compound; space group; system; functional; remark; result
TiV2Mn; Immm; (100) surface, 7.3 Å film; BEEF-vdW; -; "density of states within about 0.2 eV of the Fermi level 0.971 states/eV per atom; spin polarisation near the Fermi level 12.35 %; largest spin moment on one atom 3.169 μB"
ordered Hf0.5Ti1.5BiP (11-20); P3m1; 9.2 Å thick film; r²SCAN+D3(BJ)+SOC; -; density of states within about 0.2 eV of the Fermi level 0.510 states/eV per atom
ordered PtSe1.5Te0.5; P2_1/m; 2D sheet, 2-layer slab; MS-B86bl; -; density of states within about 0.2 eV of the Fermi level 0.235 states/eV per atom
BaPdCuGa2 (110); P4/nmm; 4.4 Å thick film; DFT (r2SCAN); -; density of states within about 0.2 eV of the Fermi level 0.428 states/eV per atom
Sc5HfN4; -; (100) film, about 13 Å thick (on the ordered crystal's own axes), with Bi for the outermost Sc; DFT (r2SCAN); -; density of states within about 0.2 eV of the Fermi level 0.207 states/eV per atom
CoNi2 (100); C2/c; 8.0 Å thick film; DFT (r2SCAN); -; "density of states within about 0.2 eV of the Fermi level 1.013 states/eV per atom; spin polarisation near the Fermi level -69.10 %; largest spin moment on one atom 2.047 μB"
Ca3Pd2; P4/mbm; -; HISS; -; density of states within about 0.2 eV of the Fermi level 0.355 states/eV per atom
La2CuSi2 (010); C2/m; 4.2 Å thick film; DFT (r2SCAN); doubtful; density of states within about 0.2 eV of the Fermi level 0.688 states/eV per atom
Zr2Ta3Ge4 (100); P2_1/c; 13.0 Å thick film; hybrid DFT (HSE06); -; density of states within about 0.2 eV of the Fermi level 0.344 states/eV per atom
Co3Al4; R-3m; -; DFT (PBEsol); -; "density of states within about 0.2 eV of the Fermi level 0.702 states/eV per atom; shear modulus (Hill average) 91.75 GPa; Young's modulus (Hill average) 230.8 GPa; elastic constant C11 300.0 GPa; elastic constant C12 102.5 GPa; elastic constant C13 86.75 GPa"
BaFeP; P4/nmm; -; hybrid DFT (HSE06); -; density of states within about 0.2 eV of the Fermi level 0.540 states/eV per atom
SrCaAg3; Cmcm; -; hybrid DFT (HSE06); -; density of states within about 0.2 eV of the Fermi level 0.392 states/eV per atom
ordered Si0.5Sn0.5; I2_13; -; hybrid DFT (HSE06); -; density of states within about 0.2 eV of the Fermi level 0.282 states/eV per atom
WCo (10-10); R-3m; 4.6 Å thick film; hybrid DFT (HSE06); -; "density of states within about 0.2 eV of the Fermi level 0.665 states/eV per atom; spin polarisation near the Fermi level 11.12 %; largest spin moment on one atom 1.970 μB"
NaCl-type ruthenium monohydride (110); -; 8.4 Å thick film; hybrid DFT (HSE06); -; density of states within about 0.2 eV of the Fermi level 0.371 states/eV per atom
Ba2Al (10-10); P-62m; 22.7 Å thick film; r²SCAN+SOC; -; density of states within about 0.2 eV of the Fermi level 1.038 states/eV per atom
BaLa2Co; R3m; -; hybrid DFT (HSE06); -; "density of states within about 0.2 eV of the Fermi level 0.807 states/eV per atom; mean Fermi velocity 3.691 10⁵ m/s"
VMoRu; P4/nmm; (101) surface, 11.5 Å film; DFT (r2SCAN); -; density of states within about 0.2 eV of the Fermi level 0.820 states/eV per atom
CaCd2 (10-10); P6_3/mmc; 10.3 Å thick film; DFT (PBEsol); -; density of states within about 0.2 eV of the Fermi level 0.630 states/eV per atom
PtCuZn3; C2/c; (001) surface, 6.5 Å film; DFT (r2SCAN); -; density of states within about 0.2 eV of the Fermi level 0.314 states/eV per atom
RuPtNi2 (110); P4/mmm; 9.3 Å thick film; DFT (r2SCAN); -; density of states within about 0.2 eV of the Fermi level 1.202 states/eV per atom
Mn2FeGa; Fm-3m; (110) surface, 4.1 Å film; SOGGA; -; "density of states within about 0.2 eV of the Fermi level 1.077 states/eV per atom; spin polarisation near the Fermi level -18.97 %; largest spin moment on one atom 3.102 μB"
Ta2Pd3 (110); I4/mmm; 6.0 Å thick film; r²SCAN+SOC; -; density of states within about 0.2 eV of the Fermi level 0.799 states/eV per atom
Fe2Zr3Si4; C2/m; -; hybrid DFT (HSE06); -; density of states within about 0.2 eV of the Fermi level 0.264 states/eV per atom
MgPt2In; -; slab cut parallel to the (100) plane, film thickness ca. 8 Å, Miller indices {110} referred to the underlying tetragonal lattice; hybrid DFT (HSE06); doubtful; density of states within about 0.2 eV of the Fermi level 0.329 states/eV per atom
TiNb2C (10-10); P6_3/mmc; 5.3 Å thick film; HISS; -; density of states within about 0.2 eV of the Fermi level 0.324 states/eV per atom
Ti4CO (110); I4_1md; 9.9 Å thick film; DFT (r2SCAN); -; density of states within about 0.2 eV of the Fermi level 0.950 states/eV per atom
HfZr2CN2 (110); I4/mmm; 9.1 Å thick film; DFT-LDA; -; density of states within about 0.2 eV of the Fermi level 0.219 states/eV per atom
Sr2CuO2ClBr; I4mm; -; DFT (r2SCAN); -; density of states within about 0.2 eV of the Fermi level 0.120 states/eV per atom
Ba2PdCuP2; P-6m2; (11-20) surface, 8.3 Å film; DFT-LDA; -; density of states within about 0.2 eV of the Fermi level 0.560 states/eV per atom
Y3Cu2Al; P4/mmm; -; DFT (r2SCAN); -; density of states within about 0.2 eV of the Fermi level 0.571 states/eV per atom
ZrSeTe; P2_1/m; 2D sheet, 2-layer slab; rVV10; -; density of states within about 0.2 eV of the Fermi level 0.176 states/eV per atom